[r²SCAN] CaSi(BO3)2 in R-3: density = 3.27 g/cm³, energy above competing phases = 68 meV/atom, cohesive energy = 6.52 eV/atom